{"formula": "monoclinic CH3O3", "sg": "P21/c, no. 14", "xc": "r2SCAN+rVV10", "electron occupation of the 2p subshell per carbon atom": 1.9, "centroid of the occupied C 2p PDOS (E_VBM = 0) [eV]": -6.31, "electron occupation of the 1s subshell per hydrogen atom": 0.4, "centroid of the occupied H 1s PDOS (E_VBM = 0) [eV]": -7.08, "electron occupation of the 2p subshell per oxygen atom": 4.8, "centroid of the occupied O 2p PDOS (E_VBM = 0) [eV]": -3.57}